Calculations on a (10-10)-oriented Sn2CaTe3 surface (No. 164) (slab thickness = 7.7 Å) with HSE06 yield a mean distance to the nearest neighbour of 2.934 Å, a distance between the film's outermost nuclei of 6.458 Å and a shortest distance between two atoms of 2.836 Å.

With r2SCAN, we obtain for a (11-20)-oriented Sc3O surface (No. 182) (slab thickness = 13.9 Å) a mean distance to the nearest neighbour of 2.190 Å, a distance between the film's outermost nuclei of 12.87 Å and a shortest distance between two atoms of 2.045 Å.

Calculations on a (11-20) slab of ScKSe2 (thickness t ≈ 14 Å (ordered-cell indices), Cs substitution at the outermost K sites) with PBEsol yield a mean distance to the nearest neighbour of 2.771 Å, a height between the outermost atoms of 13.86 Å and a distance from a replaced site to the nearest atom of the rest of the film of 3.399 Å.

With r2SCAN, we obtain for the (010) surface of Ge3C (Imm2) (11.8 Å film) a mean distance to the nearest neighbour of 2.036 Å, a distance between the film's outermost nuclei of 10.11 Å and a shortest distance between two atoms of 1.492 Å.

Calculations on the (010) surface of Bi3SbTe6 (P21/m) (6.5 Å film) with PBEsol yield a mean distance to the nearest neighbour of 2.934 Å, a distance between the film's outermost nuclei of 4.832 Å and a shortest distance between two atoms of 2.775 Å.

Calculations on the (010) surface of ZrWMoN2 (Cc) (7.8 Å film) with r2SCAN yield a mean distance to the nearest neighbour of 2.069 Å, a distance between the film's outermost nuclei of 7.070 Å and a shortest distance between two atoms of 1.977 Å.

Calculations on a (100)-oriented Pt3Mo surface (No. 139) (slab thickness = 7.7 Å) with r2SCAN yield a mean distance to the nearest neighbour of 2.650 Å, a distance between the film's outermost nuclei of 5.907 Å and a shortest distance between two atoms of 2.571 Å.

Calculations on a (110)-oriented chalcopyrite copper gallium selenide surface (No. 122) (slab thickness = 4.0 Å) with PBEsol yield a mean distance to the nearest neighbour of 2.349 Å, a distance between the film's outermost nuclei of 2.812 Å and a shortest distance between two atoms of 2.321 Å.

With r2SCAN, we obtain for a (10-10)-oriented CuRbCs4Sb2 surface (No. 166) (slab thickness = 9.1 Å) a mean distance to the nearest neighbour of 3.266 Å, a distance between the film's outermost nuclei of 12.01 Å and a shortest distance between two atoms of 2.492 Å.

Calculations on a (010)-oriented Sc6GeTe5 surface (No. 12) (slab thickness = 12.2 Å) with r2SCAN yield a mean distance to the nearest neighbour of 2.754 Å, a distance between the film's outermost nuclei of 10.68 Å and a shortest distance between two atoms of 2.583 Å.

Calculations on a (110)-oriented CuIr8 surface (No. 139) (slab thickness = 22.9 Å) with r2SCAN yield a mean distance to the nearest neighbour of 2.656 Å, a distance between the film's outermost nuclei of 20.86 Å and a shortest distance between two atoms of 2.611 Å.

With r2SCAN, we obtain for a (100)-oriented Sn2AuPdSr surface (No. 129) (slab thickness = 4.7 Å) a mean distance to the nearest neighbour of 2.770 Å, a distance between the film's outermost nuclei of 2.894 Å and a shortest distance between two atoms of 2.645 Å.

With HSE06, we obtain for a (11-20)-oriented Th2N2S surface (No. 164) (slab thickness = 8.0 Å) a mean distance to the nearest neighbour of 2.388 Å, a distance between the film's outermost nuclei of 6.029 Å and a shortest distance between two atoms of 2.224 Å.

With r2SCAN, we obtain for the (11-20) surface of VNiGa (P-6m2) (6.1 Å film) a mean distance to the nearest neighbour of 2.429 Å, a distance between the film's outermost nuclei of 4.474 Å and a shortest distance between two atoms of 2.286 Å.

With HSE06, we obtain for a (11-20)-oriented ZnBeMgTe3 surface (No. 156) (slab thickness = 10.6 Å) a mean distance to the nearest neighbour of 2.540 Å, a distance between the film's outermost nuclei of 9.352 Å and a shortest distance between two atoms of 2.377 Å.

Calculations on a (100)-oriented Mo3Hf2Ge4 surface (No. 14) (slab thickness = 12.8 Å) with r2SCAN yield a mean distance to the nearest neighbour of 2.580 Å, a distance between the film's outermost nuclei of 11.80 Å and a shortest distance between two atoms of 2.482 Å.